Within r2SCAN, Sr2Mg3 [Fdd2] is found to have an unscreened Drude ħω_p of 3.31 eV, a lowest unscreened intraband plasma energy over electric-field directions of 2.77 eV, a ħω of the lowest plasmon of 9.02 eV, a negative of the ratio of the real to the imaginary part of the permittivity at 633 nm of 2.0, a solar absorptance at zero transmittance of 23 % and a luminous transmittance T_lum for a 10 nm thin film of 54 %.
Within r2SCAN, Ti₄ZnAlO₂ (titanium zinc aluminum oxide) [P6̄m2, No. 187] is found to have an unscreened Drude ħω_p of 2.07 eV, a lowest unscreened intraband plasma energy over electric-field directions of 1.56 eV, a ħω of the lowest plasmon of 15.07 eV, a negative of the ratio of the real to the imaginary part of the permittivity at 633 nm of 0.03, a solar absorptance at zero transmittance of 43 % and a luminous transmittance T_lum for a 10 nm thin film of 24 %.